First-principles data

Compound & Symmetry & System & Method & Remark & Result \\
\hline
reaction Al(N(CH3)2)Cl* → AlCl* + N(CH3)2* on Al/Cu-terminated η2-CuAl(001) (axes b < c < a) & - & - & RPBE//rev-vdW-DF2 & - & barrier height from the adsorbed reactant to the transition state 1.09 eV \\
adsorbate-free Mo(110) & - & band of the Al-C stretch of CH3 bonded to Al and Mo (mixed with the Mo-C stretch of CH3 bonded to Al and Mo; one mode per cell) at the reacting site after the step AlMe3 → AlMe2* + Me*, simulation cell of 1.1 nm² & PBEsol & not checked against measurements; the product may have lower forms & IR intensity per cell with the field normal to the surface 3.4 km/mol \\
otherwise clean (110)-oriented InP surface & - & reaction AsH3(g) + CH3* → AsH2* + CH4(g) (exchange with a surface group; the molecule's H atom bonds to the surface group's C atom, and the rest of the molecule stays on the surface) at a surface In atom, H bonded to a neighbouring P, A = 1.47 nm² per cell & r2SCAN+rVV10 & - & net Bader charge of the reacting In atom at the saddle point 1.05 e; net Bader charge of the reacting C atom at the saddle point -0.43 e; net Bader charge of the reacting As atom at the saddle point 0.32 e; net Bader charge of the reacting H atom at the saddle point 0.15 e \\
(0001) face of beta-Si$_3$N$_4$ carrying 6.0 NH$_2$ sites and 6.0 NH sites per nm² & - & band of the umbrella of CH3 bonded to C (6 modes per cell) at the reacting site after the step N-H* + Mo(NtBu)2(NMe2)2 → N-Mo(NtBu)2(NMe2)* + HNMe2, simulation cell of 1.5 nm² & PBEsol & not checked against measurements; the product may have lower forms; rough, from few k-points & IR band intensity per simulation cell (sum over both field directions parallel to the surface) 56 km/mol \\
HfSiO4 & I41/amd & Al on Si's site next to P on Si's site, charge 0 & r2SCAN & - & net atomic charge from Bader analysis for one O atom 3.5 Å from the center of the defect -1.42 e; mean QTAIM charge q(Hf) of 2 atoms 4.1 Å from the centre of the defect 2.74 e; net atomic charge from Bader analysis for one O atom 4.1 Å from the center of the defect -1.49 e; net atomic charge from Bader analysis for one O atom 4.2 Å from the center of the defect -1.48 e \\
Ga$_7$AlAs$_8$ (gallium aluminum arsenide) & F$\bar{4}$3m & Si$_{\mathrm{As}}$ defect, ordered alloy, 16e Wyckoff site, 4-fold Ga coordination, average bond length 2.46 Å, chemical potentials of the pure elements & r2SCAN with HSE06 band edges & not checked against measurements & formation energy (E$_F$ = E$_g$/2) 1.19 eV; most stable charge state with the Fermi level at midgap -1 e \\
H$_3$PO$_4$-aided attack of water that breaks the Ge–Ge bond of the Ge cluster model GeH$_2$(OH)-GeH$_3$ in the aqueous phase & - & 3 additional explicit water molecules, 1 M etchant, direct pathway without adduct formation & ωB97M-V/C-PCM//B3LYP-D4 & this method missed its lab check; ωB97M-V's barriers for Ge and SiGe are far above those from measured etch rates & Gibbs free energy of activation ΔG‡ at 25 °C for the greatest climb from the reactants or any previously reached minimum 164.5 kJ/mol; lg(k/s⁻¹) per bond from Eyring theory at 25 °C and c(etchant) = 1 mol/L -16.0 \\
N solute at the fcc Ir Σ7 (321)[$\bar{1}$11] STGB & - & interstitial occupancy, solute areal density of 3.62×10¹⁴ cm⁻² & r2SCAN + Landauer transport & this method missed its lab check on pure metals' clean boundaries; may not be converged & solute-induced increase in specific grain boundary resistance -0.061 fΩ m²; specific resistance 0.694 fΩ m²; R̄ 58.2 %; ballistic Landauer conductance per unit area 0.8383 ×10¹⁵ S/m² \\
the aqueous equilibrium [As(C2O4)(OH)4]⁻ ⇌ [AsO2(C2O4)(OH)]²⁻ + H2O + H⁺ & - & ligand, in any protonation state: oxalate & ωB97M-V/SMD//B3LYP-D4 with no outer waters and a literature proton hydration energy & this method missed its lab check; the method's mean absolute error on like measurements is 4.1 log units & pK_a at 25 °C 10.1; ΔG°_rxn(25 °C) 57.6 kJ/mol \\
sapphire (alumina) & - & nearest-neighbor F$_{\mathrm{O}}$–Ga$_{\mathrm{Al}}$ pair, charge 0, spin 1/2, about C1 symmetry, nucleus: O with 3 Al at 1.82 to 1.94 Å and 1 Ga at 2.21 Å, 2.21 Å from the atom with the most spin & DD-PBE0 on HSE06 geometries & this charge is never the stable one & isotropic ¹⁷O hyperfine constant A$_{iso}$ -57.1 MHz; ¹⁷O anisotropic HFCC A$_{aniso}$ (A∥ = A$_{iso}$ + 2A_aniso) -8.14 MHz; e²qQ/h for ¹⁷O 2.55 MHz; site spin magnetisation (Voronoi-cell integration) 0.054 electrons \\
O vacancy with added 2 F near the interface of HfO2/SiO2 on Si(001) (model 2) & - & 0.0 Å into the silicon from its upper (001) interface with SiO$_2$ (interface 1) & HISS & one site in one model; shallow levels aren't counted & charge state of lowest formation energy over the whole Si band gap 0.00 e \\
transition state of the gas-phase protolysis Pt(MeCp)(CH3)2I + HI → Pt(MeCp)(CH3)I2 + CH4 & - & step 1 of the 2-step path with 2S+1 = 1 & ωB97X-D3(BJ) & - & imaginary frequency magnitude 1030 cm-1; d(Pt–H) of the additional bond between the reactants 1.93 angstrom; Mayer bond order (MBO) of the additional Pt–H bond linking the reactants 0.16; sum of Hirshfeld charges on the atoms of the first reactant 0.40 e \\
zirconium silicate (ZrSiO$_4$) & I4$_1$/amd & nearest-neighbor P$_{\mathrm{Si}}$–Y$_{\mathrm{Zr}}$ pair, charge +1, spin 1/2, about Cs symmetry, nucleus: O with 1 Si at 1.59 Å, 1 Zr at 2.14 Å and 1 Y at 2.35 Å, 2.52 Å from the atom with the most spin & PBEsol on HSE06 geometries & - & isotropic ¹⁷O hyperfine constant A$_{iso}$ -0.61 MHz; ¹⁷O anisotropic HFCC A$_{aniso}$ (A∥ = A$_{iso}$ + 2A_aniso) -6.47 MHz; e²qQ/h for ¹⁷O -2.46 MHz; site spin magnetisation (Voronoi-cell integration) 0.041 electrons \\
α-cristobalite SiO2(101) with 4.9 single silanols per nm² & - & band of the antisymmetric C-H stretch of CH3 bonded to N (the higher in wavenumber of 2 such; 6 modes per cell) at the reacting site after the step Ge-O-H* + Hf(NMe2)4 → Ge-O-Hf(NMe2)3* + HNMe2 (earlier: GeCl4 binds at O-H and loses Cl as HCl, then H2O replaces the grafted group's Cl with OH, releasing HCl (three times)), 1.6 nm² cell & r2SCAN+rVV10 & not checked against measurements; the product may have lower forms & IR intensity per cell with the field normal to the surface 21 km/mol \\
Sb_2/Ge(100)-p(2×2), clean, asymmetric dimers & - & minimum-energy piled-up or vertical arrangement & r2SCAN+rVV10 & - & minimum Sb–Sb distance within the cluster 2.52 angstrom; distance to the nearest surface Ge atom 2.74 angstrom; overall charge state of the cluster from Bader charge analysis 0.00 e; net spin magnetisation of the cluster by Hirshfeld partitioning 0.0 Bohr magnetons; cluster–substrate binding energy excluding the relaxation of the detached cluster (positive = bound) 0.97 eV \\
Al3Ir & P63/mmc & free-standing 0.95 nm diameter [2-1-10] nanowire, 20 atoms per repeat, as Al15Ir5, 300 K, current along the wire & PBEsol + non-self-consistent spin-orbit coupling on rescaled r2SCAN geometries & not checked against measurements & ballistic conductance at E − E$_F$ = -0.2 eV 3.25 G₀; ballistic conductance at E − E$_F$ = -0.1 eV 3.79 G₀; ballistic conductance at E − E$_F$ = +0.1 eV 2.96 G₀; ballistic conductance at E − E$_F$ = +0.2 eV 2.77 G₀ \\